{"formula": "Ca4SnPbO8", "sg": "#10", "case": "-1% biaxial strain in the (100) plane", "xc": "PET-OMAD-S (machine-learned potential)", "strain energy [meV atom⁻¹]": 1.947, "half-trace of the in-plane stress tensor (compression negative) [GPa]": -2.398}
{"formula": "ZrSn4S10", "sg": "#164", "case": "+0.8% biaxial strain in the (0001) plane", "xc": "PET-OMat-S+D3(BJ) (machine-learned potential)", "strain energy [meV atom⁻¹]": 1.376, "half-trace of the in-plane stress tensor (compression negative) [GPa]": 1.168}
{"formula": "FeTi2S4", "sg": "#12", "case": "+3% biaxial strain in the (001) plane", "xc": "SevenNet-0 (machine-learned potential)", "strain energy [meV atom⁻¹]": 4.398, "half-trace of the in-plane stress tensor (compression negative) [GPa]": 1.224}
{"formula": "CdBrI", "case": "sheet, -0.8% biaxial strain in its plane", "xc": "r2SCAN", "strain energy [meV atom⁻¹]": 0.856, "average in-plane stress σ_2D (+ tensile, − compressive) [N/m]": -0.327}
{"formula": "α-silicon nitride", "sg": "#159", "case": "-1.6% biaxial strain in the (10-10) plane", "xc": "PBE", "remark": "doubtful", "strain energy [meV atom⁻¹]": 8.132}
{"formula": "ordered PtGe0.25Si0.75", "sg": "#31", "case": "+2.4% biaxial strain in the (010) plane", "xc": "SevenNet-l3i5 (machine-learned potential)", "strain energy [meV atom⁻¹]": 6.289, "half-trace of the in-plane stress tensor (compression negative) [GPa]": 2.585}
{"formula": "α-germanium telluride", "sg": "#160", "case": "-1.6% biaxial strain in the (0001) plane", "xc": "MACE-MPA-0 (machine-learned potential)", "strain energy [meV atom⁻¹]": 3.028, "half-trace of the in-plane stress tensor (compression negative) [GPa]": -1.044}
{"formula": "Ru2Cl3Br3", "sg": "Pm", "case": "-0.5% biaxial strain in the (001) plane", "xc": "PBE+D3(BJ)", "strain energy [meV atom⁻¹]": 0.122, "half-trace of the in-plane stress tensor (compression negative) [GPa]": -0.306}
{"formula": "Al2PSb", "sg": "P-4m2", "case": "+3.6% shear strain between [110] and [001]", "xc": "r2SCAN+D3(BJ)", "strain energy [meV atom⁻¹]": 5.045, "shear stress [GPa]": 1.852}
{"formula": "Cd6SSe5", "sg": "#156", "case": "+2.25% shear strain between [0001] and [11-20]", "xc": "PBE", "strain energy [meV atom⁻¹]": 0.598, "shear stress [GPa]": 0.289}
{"formula": "NaFe4Sb12", "sg": "Im-3", "case": "+1.5% biaxial strain in the (001) plane", "xc": "SevenNet-l3i5 (machine-learned potential)", "strain energy [meV atom⁻¹]": 4.730, "half-trace of the in-plane stress tensor (compression negative) [GPa]": 2.142}
{"formula": "ordered CdSnS0.5Se1.5", "sg": "#160", "case": "+1% biaxial strain in the (10-10) plane", "xc": "LDA", "strain energy [meV atom⁻¹]": 1.126, "half-trace of the in-plane stress tensor (compression negative) [GPa]": 0.876}
{"formula": "NaY2CuS4", "sg": "#63", "case": "+1.5% uniaxial strain along [001]", "xc": "MACE-MPA-0+D3(BJ) (machine-learned potential)", "strain energy [meV atom⁻¹]": 1.290, "stress along the uniaxial loading direction (positive for tension) [GPa]": 1.316}
{"formula": "ordered Sn0.2Ge0.8Se0.2Te0.8", "sg": "#8", "case": "+2% biaxial strain in the (010) plane, other dimensions held", "xc": "PBEsol", "strain energy [meV atom⁻¹]": 6.124, "half-trace of the in-plane stress tensor (compression negative) [GPa]": 1.850}
{"formula": "ordered Mo0.75W0.25S2", "sg": "#25", "case": "+1.6% biaxial strain in the (010) plane", "xc": "CHGNet 0.3.0+D3(BJ) (machine-learned potential)", "strain energy [meV atom⁻¹]": 6.717, "half-trace of the in-plane stress tensor (compression negative) [GPa]": 3.587}
{"formula": "tetragonal zirconium oxysulfide", "case": "+1% biaxial strain in the (001) plane", "xc": "PBE", "strain energy [meV atom⁻¹]": 2.474, "half-trace of the in-plane stress tensor (compression negative) [GPa]": 2.993}